Simulation summary

At the PBEsol on HSE06 geometries level, the tin-carbon pair (Sn_Si–Cᵢ) in diamond cubic Si (Fd-3m) (charge -1, spin 1/2, about Cs symmetry, nucleus: Si with 1 C at 1.79 Å, 2 Si at 2.31 Å and 1 Sn at 2.62 Å, 2.67 Å from the atom with the most spin) (remark: probably depends on the cell's size) shows a net spin on the atom (in its Voronoi cell) of 0.025 electrons.